Crystal & Space group & Theory & G [GPa] & Tensile modulus [GPa] \\
\hline
rhombohedral perovskite CsGeCl₃ & - & r2SCAN+rVV10 & 9 & 23 \\
Ru3OsSi4 & R3 & r2SCAN & 110 & 285 \\
hexagonal Ta₂AuC & P6₃/mmc & r2SCAN & 90 & 240 \\
K2Cu3O2Cl & R-3m & r2SCAN+rVV10 & 11 & 28 \\
trigonal K₃NaBe₂F₈ & P-3m1 & r2SCAN & 23 & 57 \\
rock-salt ScSb & Fm-3m & r2SCAN & 41 & 103 \\
tetragonal W₄Al₃B₄ & P4₂/nmc & r2SCAN+rVV10 & 161 & 401 \\
tetragonal InBO₂ & P4₁ & r2SCAN & 14 & 36 \\
rhombohedral ScTi₃Mo₃ & R-3 & r2SCAN & 50 & 136 \\
triclinic PbSe₄ & P1 & r2SCAN+rVV10 & 10 & 26 \\
monoclinic Ge₂SiSe₃ & P2₁/m & r2SCAN+rVV10 & 19 & 47 \\
orthorhombic Zr₂Te & Pnma & r2SCAN & 53 & 137 \\